Simulation summary

formula; space group; functional; result
Ga15In2Zn2; R-3m, rhombohedral; r2SCAN; "quadrupole coupling size (In) 80.6 MHz; highest NQR line (In) 13.4 MHz"
Janus SSeSn; -; r2SCAN+rVV10; "quadrupole coupling size (S) 9.88 MHz; highest NQR line (S) 4.94 MHz"
ClO3TiTm; C2/m, monoclinic; r2SCAN; "quadrupole coupling size (Cl) 2.19 MHz; highest NQR line (Cl) 1.10 MHz"
As2BrO10Y5; C2/m, monoclinic; r2SCAN; "quadrupole coupling size (Br) 74.4 MHz; highest NQR line (Br) 37.6 MHz"
Ag2GeO5Ti; Cmc21, orthorhombic; r2SCAN; "quadrupole coupling size (Ge) 27.0 MHz; highest NQR line (Ge) 4.48 MHz"
Al2Ca2Cu3; C2/m, monoclinic; r2SCAN; "quadrupole coupling size (Al) 6.54 MHz; highest NQR line (Al) 1.80 MHz"
LiMgO4Rh; Imma, orthorhombic; r2SCAN; "quadrupole coupling size (Mg) 2.71 MHz; highest NQR line (Mg) 0.803 MHz; field gradient Vzz (Rh) 5.52 ×10²¹ V/m²; field gradient's asymmetry (Rh) 0.28"
H2KNaO2; I4/mcm, tetragonal; r2SCAN; "quadrupole coupling size (Na) 3.25 MHz; highest NQR line (Na) 1.62 MHz; field gradient Vzz (O) 14.1 ×10²¹ V/m²; field gradient's asymmetry (O) 0.02; quadrupole coupling size (O) 8.73 MHz; highest NQR line (O) 2.62 MHz"
AlIn2Mg3; Cmmm, orthorhombic; r2SCAN; "quadrupole coupling size (Al) 2.39 MHz; highest NQR line (Al) 0.711 MHz"
CoMnSe4; P2/m, monoclinic; r2SCAN+rVV10; "quadrupole coupling size (Mn) 4.99 MHz; highest NQR line (Mn) 1.36 MHz"
CuNiGeS4; Imma; r2SCAN; "quadrupole coupling size (Ni) 3.33 MHz; highest NQR line (Ni) 1.85 MHz; field gradient Vzz (Ge) -4.31 ×10²¹ V/m²; field gradient's asymmetry (Ge) 0.17; quadrupole coupling size (Ge) 20.4 MHz; highest NQR line (Ge) 3.40 MHz"
SrLaON; Pbcm; r2SCAN; "quadrupole coupling size (La) 29.7 MHz; highest NQR line (La) 6.31 MHz; field gradient Vzz (O) 0.44 ×10²¹ V/m²; field gradient's asymmetry (O) 0.96; quadrupole coupling size (O) 0.273 MHz; highest NQR line (O) 0.073 MHz"
PdZnInGa; I4mm; r2SCAN; "quadrupole coupling size (Zn) 0.307 MHz; highest NQR line (Zn) 0.092 MHz; field gradient Vzz (In) -7.35 ×10²¹ V/m²; field gradient's asymmetry (In) 0.00; quadrupole coupling size (In) 137 MHz; highest NQR line (In) 22.9 MHz"
TaTe6V2; C2/m, monoclinic; r2SCAN+rVV10; "quadrupole coupling size (V) 4.93 MHz; highest NQR line (V) 1.02 MHz"
BaFNaSe; P4/nmm, tetragonal; r2SCAN+rVV10; "quadrupole coupling size (Ba) 39.8 MHz; highest NQR line (Ba) 19.9 MHz; field gradient Vzz (Se) 1.00 ×10²¹ V/m²; field gradient's asymmetry (Se) 0.00; field gradient Vzz (F) -0.053 ×10²¹ V/m²; field gradient's asymmetry (F) 0.00"
CrSe4V; P-6m2, hexagonal; r2SCAN+rVV10; "quadrupole coupling size (V) 6.86 MHz; highest NQR line (V) 1.47 MHz"